First-principles data

r²SCAN+D3(BJ)-ATM gives HfTi5In2 [Cmmm] a formation energy referenced to the I4/mmm phases of Ti3In and Hf3In of 27.78 meV atom⁻¹.